DFT results

dimerized Si(100)-(2×1) with one terminal Si-I bond per dimer atom, etch step (*Si)2(*SiI)SiI + I2(g) → (*Si)(*SiI)SiI2 + *SiI (I2 breaking the Si-Si back bond), 1.18 nm² cell by transition-state theory on RPBE//r2SCAN+rVV10 (remark: r2SCAN+rVV10 missed its lab check on barriers; a higher saddle may lie on the way; a lower path may exist; includes the strain of a crowded layer) → log10 of the rate of crossing the barrier in s⁻¹ (from the gas at 1 Torr, per free site, 25 °C) -66.8, log10 of the rate of crossing the barrier in s⁻¹ (from the gas at 1 Torr, per free site, 250 °C) -37.6, log10 of the rate of crossing the barrier in s⁻¹ (from the gas at 1 Torr, per free site, 600 °C) -21.9
α-quartz SiO2(0001) with 9.7 geminal silanols per nm², etch step (*O)2SiF2 + CH2F2(g) → (*O)SiF3 + *OCH2F (CH2F2 breaking the Si-O back bond), 1.44 nm² cell by transition-state theory on HSE06-D3(BJ)//r2SCAN+rVV10 with a ωB97M-V cluster correction (remark: r2SCAN+rVV10 missed its lab check on barriers; a lower path may exist) → log10 of the rate of crossing the barrier in s⁻¹ (from the gas at 1 Torr, per free site, 25 °C) -49.1, log10 of the rate of crossing the barrier in s⁻¹ (from the gas at 1 Torr, per free site, 250 °C) -27.7, log10 of the rate of crossing the barrier in s⁻¹ (from the gas at 1 Torr, per free site, 600 °C) -16.1, log10 of the rate constant of crossing the barrier in s⁻¹ (from the adsorbed state, 25 °C) -43.5, log10 of the rate constant of crossing the barrier in s⁻¹ (from the adsorbed state, 250 °C) -20.3, log10 of the rate constant of crossing the barrier in s⁻¹ (from the adsorbed state, 600 °C) -7.9
(0001) surface of β-Si3N4 covered by 6.0 NH2 and 6.0 NH per nm², reaction N-Ta(NMe2)4* + NH3 → N-Ta(NH2)(NMe2)3* + HNMe2 (co-reactant's ligand exchange; following N-H* + Ta(NMe2)5 → N-Ta(NMe2)4* + HNMe2; the grafted Ta is bonded to one NH of the surface), 1.50 nm² cell by transition-state theory on ωB97M-V//r2SCAN+rVV10 (remark: r2SCAN+rVV10 missed its lab check on barriers) → log10 of the rate of crossing the barrier in s⁻¹ (from the gas at 1 Torr, per free site, 100 °C) -5.7, log10 of the rate of crossing the barrier in s⁻¹ (from the gas at 1 Torr, per free site, 200 °C) -4.2, log10 of the rate of crossing the barrier in s⁻¹ (from the gas at 1 Torr, per free site, 300 °C) -3.2, log10 of the rate of crossing the barrier in s⁻¹ (from the gas at 1 Torr, per free site, 400 °C) -2.4, log10 of the rate constant of crossing the barrier in s⁻¹ (from the adsorbed state, 100 °C) 0.1, log10 of the rate constant of crossing the barrier in s⁻¹ (from the adsorbed state, 200 °C) 2.4
otherwise H-saturated Si(001)(2×1), reaction Si2H6(g) → Si2H5* + H* (dissociative adsorption; Si2H5 goes to the Ge atom and H to the Si atom) at the two atoms of one dimer (bare Si and bare Ge), 2.36 nm² cell by transition-state theory on ωB97M-V//r2SCAN+rVV10 (remark: r2SCAN+rVV10 missed its lab check on barriers) → log10 of the rate of crossing the barrier in s⁻¹ (from the gas at 1 Torr, per free site, 400 °C) 2.9, log10 of the rate of crossing the barrier in s⁻¹ (from the gas at 1 Torr, per free site, 600 °C) 2.7, log10 of the rate of crossing the barrier in s⁻¹ (from the gas at 1 Torr, per free site, 800 °C) 2.6, log10 of the rate of crossing the barrier in s⁻¹ (from the gas at 1 Torr, per free site, 1000 °C) 2.5, log10 of the rate constant of crossing the barrier in s⁻¹ (from the adsorbed state, 400 °C) 9.5, log10 of the rate constant of crossing the barrier in s⁻¹ (from the adsorbed state, 600 °C) 10.1
Ge(100)(2×1)-H, one H atop each dimer atom, etch step (*Ge)2(*GeH)GeH + H2O(g) → (*Ge)(*GeH)GeH(OH) + *GeH (H2O breaking the Ge-Ge back bond), 1.28 nm² cell by transition-state theory on r2SCAN+rVV10 (remark: this method missed its lab check on barriers) → log10 of the rate of crossing the barrier in s⁻¹ (from the gas at 1 Torr, per free site, 25 °C) -20.5, log10 of the rate of crossing the barrier in s⁻¹ (from the gas at 1 Torr, per free site, 250 °C) -10.7, log10 of the rate of crossing the barrier in s⁻¹ (from the gas at 1 Torr, per free site, 600 °C) -5.3, log10 of the rate constant of crossing the barrier in s⁻¹ (from the adsorbed state, 25 °C) -15.2, log10 of the rate constant of crossing the barrier in s⁻¹ (from the adsorbed state, 250 °C) -3.9
otherwise H-covered 4H-SiC(0001) with bilayer steps, reaction AlCl3(g) → AlCl2* + Cl* (dissociative adsorption) at two neighbouring atoms of a step's edge (bare C and bare C), 2.62 nm² cell by transition-state theory on RPBE//r2SCAN+rVV10 (remark: r2SCAN+rVV10 missed its lab check on barriers; a higher saddle may lie on the way; a spin crossing wasn't calculated; the saddle covers only a later part of the step) → log10 of the rate of crossing the barrier in s⁻¹ (from the gas at 1 Torr, per free site, 1600 °C) 1.3, log10 of the rate constant of crossing the barrier in s⁻¹ (from the start of the path, 1100 °C) 11.6, log10 of the rate constant of crossing the barrier in s⁻¹ (from the start of the path, 1350 °C) 11.7, log10 of the rate constant of crossing the barrier in s⁻¹ (from the start of the path, 1600 °C) 11.8
unterminated amorphous InGaZnO4, reaction H2 → H* + H* (dissociative adsorption), 1.16 nm² cell by transition-state theory on RPBE//r2SCAN+rVV10 (remark: r2SCAN+rVV10 missed its lab check on barriers; one patch of a glass that a learned potential made) → log10 of the rate of crossing the barrier in s⁻¹ (from the gas at 1 Torr, per free site, 100 °C) -0.2, log10 of the rate of crossing the barrier in s⁻¹ (from the gas at 1 Torr, per free site, 200 °C) 0.6, log10 of the rate of crossing the barrier in s⁻¹ (from the gas at 1 Torr, per free site, 300 °C) 1.1, log10 of the rate of crossing the barrier in s⁻¹ (from the gas at 1 Torr, per free site, 400 °C) 1.5
fluorinated m-ZrO2(-111) with 18.0 F/nm², ligand transfer F* + TiCl4 → Cl* + TiFCl3, which hands Cl to a top Zr atom (originally bonded to 5 F and 3 O), 1.33 nm² cell by transition-state theory on r2SCAN+rVV10 (remark: this method missed its lab check on barriers; a higher saddle may lie on the way; a lower path may exist; the products lie above the transition state; the starting site has a lower form; the surface is metastable, as it has a lower form) → log10 of the rate of crossing the barrier in s⁻¹ (from the gas at 1 Torr, per free site, 150 °C) 1.3, log10 of the rate of crossing the barrier in s⁻¹ (from the gas at 1 Torr, per free site, 250 °C) 1.1, log10 of the rate of crossing the barrier in s⁻¹ (from the gas at 1 Torr, per free site, 350 °C) 1.0, log10 of the rate constant of crossing the barrier in s⁻¹ (from the adsorbed state, 150 °C) 3.5, log10 of the rate constant of crossing the barrier in s⁻¹ (from the adsorbed state, 250 °C) 5.4, log10 of the rate constant of crossing the barrier in s⁻¹ (from the adsorbed state, 350 °C) 6.7